First-principles data

| formula | system | functional | remark | initial-state chemical shift of the O 1s binding energy from its mean in the defect-free film [eV] | O 1s binding energy shift in the initial-state approximation, relative to the same atom without the defect [eV] |
|---|---|---|---|---|---|
| amorphous indium gallium zinc oxide with an atomic ratio of In:Ga:Zn = 1:4:1 | O atom (neighbours Ga at 1.89 Å (which has 4 O), Ga at 1.91 Å (5 O), Ga at 2.03 Å (4 O); 2.38 Å from the defect) at interstitial H (charge -1; as H on metal; nearest metals Zn at 1.6 Å, Ga at 1.8 Å, Ga at 2.7 Å, Ga at 3.4 Å and Ga at 3.4 Å) | r2SCAN meta-GGA | not checked against measurements; a learned potential made the glass; usually not the lowest form at this charge; without the cell's charged background, about 0.2 eV higher per unit of positive charge; with the core hole its sign may differ | 0.40 | -0.92 |